Simulation summary

RPBE at r2SCAN's lattice run on CuAu-I ordered InGaAs2 (space group P-4m2), interstitial H next to interstitial H, In and Ga in alternate (001) planes (the real alloy is mostly random), charge 0, Cs symmetry finished: bond length H-H (at the defect, 64-site cell, one k-point) = 0.756 Å